Simulation summary

| Crystal | Space group | System | lab value | Theory | Remark | Valence band maximum below the vacuum level [eV] |
|---|---|---|---|---|---|---|
| wurtzite indium(III) nitride | P6$_{3}$mc, No. 186 | (11$\bar{2}$0) slab, 8.8 Å thick film | - | hybrid DFT (HSE06) | - | 5.9 |
| Sn3S2TeSe3 | - | sheet | - | DFT (PBEsol) | doubtful | 5.9 |
| Cd$_{5}$S$_{3}$Se$_{2}$ | R3m, No. 160 | (11$\bar{2}$0) slab, 8.4 Å thick film | - | DFT (LDA) | - | 6.1 |
| Ga$_{2}$AsBi | R3m, No. 160 | (11$\bar{2}$0) slab, 4.2 Å thick film | - | DFT (PBEsol) | - | 4.8 |
| baddeleyite (zirconium dioxide) | - | (001) slab, 10.4 Å thick film | - | DFT (PBEsol) | - | 7.1 |
| Zn$_{5}$S$_{2}$Se$_{2}$Te | Imm2, No. 44 | (100) slab, 6.0 Å thick film | - | DFT (r2SCAN) | - | 5.4 |
| NbVO$_{5}$ | Cm, No. 8 | (010) slab, 5.6 Å thick film | - | DFT (PBEsol) | - | 6.6 |
| Sb2Te3 | R-3m | sheet, 1 layer | - | PBE+D3(BJ) | - | 4.9 |
| Sn$_{2}$Sb$_{2}$SeTe$_{4}$ | Cm, No. 8 | (010) slab, 6.1 Å thick film | - | DFT (PBE) | - | 4.2 |
| Ge$_{3}$Si | P3m1, No. 156 | (11$\bar{2}$0) slab, 11.8 Å thick hydrogen-passivated film | - | DFT (r2SCAN) | - | 4.6 |
| BiSbSe$_{2}$Te | R3m, No. 160 | two-dimensional structure, number of layers: 3 | - | PBE+D3(BJ) | - | 5.2 |
| Ca2SbBr | P-6m2 | (11-20) surface, 7.9 Å film | - | PBE+D3(BJ) | - | 3.8 |
| Sn$_{3}$SSe$_{5}$ | - | two-dimensional structure | - | vdW-DF2 | doubtful | 6.3 |
| 2H-aluminum nitride | - | (10$\bar{1}$0) slab, 10.8 Å thick film | AlN (P63mc): ionisation energy 9.5 eV (air-exposed epitaxial film, unchanged after sputter and anneal, synchrotron ARUPS) | DFT (PBEsol) | - | 5.7 |
| rock salt rubidium bromide | Fm$\bar{3}$m, No. 225 | (110) slab, 14.9 Å thick film | - | DFT (r2SCAN) | - | 5.7 |
| rutile-type silicon dioxide | - | (110) slab, 11.9 Å thick film | SiO2 (amorphous): ionisation energy 9.4 eV | rVV10 | - | 8.1 |
| θ-aluminum oxide | - | (100) slab, 5.8 Å thick film | - | hybrid DFT (HSE06) | - | 8.3 |
| InY2AlN4 | P3m1 | (11-20) surface, 9.0 Å film | - | RPBE | - | 3.3 |
| Al$_{2}$TeSe | - | two-dimensional structure | - | DFT (LDA) | doubtful | 5.2 |
| rock salt magnesia | - | (001) slab, 10.5 Å thick film | MgO (Fm-3m): ionisation energy 9.1 eV (UPS) | DFT (PBEsol) | - | 5.3 |
| Pt2Se3Te | - | sheet | - | DFT (PBE) | doubtful | 4.5 |
| zinc germanium arsenide | R3m, No. 160 | (11$\bar{2}$0) slab, 8.0 Å thick film | - | DFT (PBE) | - | 4.9 |
| W2Se3S | - | As substituting for S in a sheet, 25% As | - | HSEsol | doubtful | 5.6 |
| CaZn$_{2}$Sb$_{2}$ | P$\bar{3}$m1, No. 164 | (10$\bar{1}$1) slab, 10.4 Å thick film | - | DFT (r2SCAN) | - | 4.2 |